Computed values

diffusion of N along the (10-11)[1-210] symmetric tilt GB in hcp Ti was studied in r2SCAN (remark: this method missed its lab check), where its ΔE_seg (reference: most stable solute site in bulk Ti, negative = segregation favored) equals -0.06 eV.